Computed values

Nd<sub>2</sub>Ir<sub>3</sub>Pt (R-3m, No. 166) by PBEsol → average nearest-neighbour interatomic distance 2.823 angstrom, unit-cell parameter a 5.353 angstrom, cell parameter along the c axis 13.06 angstrom, mean nearest-neighbour (NN) distance of platinum for a coordination number of 6 2.670 angstrom, mean nearest-neighbour (NN) distance of iridium for a coordination number of 6 2.674 angstrom
MgZr<sub>3</sub>C (Pm-3m, No. 221) by LDA → electronic density of states near the Fermi level (within about 0.2 eV) 0.553 states/eV per atom, modulus of rigidity (Hill average) 87.08 GPa, Hill Young's modulus E<sub>H</sub> 214.5 GPa, C11 283.0 GPa, C12 58.17 GPa, C44 73.33 GPa
TaAu<sub>5</sub> (P4/mmm, No. 123) by LDA → electronic density of states near the Fermi level (within about 0.2 eV) 0.458 states/eV per atom
Ni7Ge (Fm-3m) by MACE-MPA-0 (machine-learned potential) (remark: without LO-TO splitting) → highest optical phonon frequency at Γ 280 cm⁻¹
Ba<sub>3</sub>Ti<sub>2</sub>S<sub>7</sub> (I4/mmm, No. 139) by optB88-vdW → cell volume per atom 24.6 Å³ per atom
tetragonal SrCuO<sub>2</sub> by AM05 → ρ × λ parallel to the c axis 2129 10⁻¹⁶ Ω m²
Sr2Ag (Pnnm), at 4 GPa by OFR2 → cell volume per atom 36.0 Å³ per atom
Ca<sub>2</sub>SeH<sub>2</sub> (I4/mmm, No. 139) by LDA (remark: doubtful) → electron effective mass 0.43 m0
LuInNb2O8 (Cm) by r²SCAN → ε<sub>s</sub> 24.8
Ba2AlTaO6 (P4/mmm) by PBEsol (remark: doubtful) → ε<sub>s</sub> 37.2
Lu<sub>2</sub>TaNbSe<sub>8</sub> (C2, No. 5) by HSE06 → cell volume per atom 24.2 Å³ per atom
MgLuY (I4mm, No. 107), on the lattice of MgLaY by PBEsol (remark: doubtful: the average over energy may be far from the value at the Fermi level itself, and can even change the other way) → electronic density of states near the Fermi level (within about 0.2 eV) 1.667 states/eV per atom
BaYZn<sub>4</sub> (Immm, No. 71) by MACE-MPA-0 (machine-learned potential) (remark: doubtful: it relaxed to a cell whose proportions differ from the given one's by over 8%) → formation energy -0.23 eV per atom
Cs2Rb3KAt6 (Cm) by r²SCAN → electron effective mass 0.30 m0
Pb<sub>6</sub>SiO<sub>8</sub> (F-43m, No. 216) by r²SCAN → formation energy -1.64 eV per atom
Al2Ti4O11 (P-1) by r²SCAN+D3(BJ) → ε<sub>s</sub> 11.6